LDA gives a sheet of Bi3SbTe6 (Pm) (1 layer) a CBM depth below vacuum of 4.65 eV.